Simulation summary

cubic perovskite CsCdBr3 (space group Pm-3m) / the study of doping limits (r²SCAN+rVV10, against HSE06's band edges) / n-type doping limit (E_CBM − E_F) -0.96 eV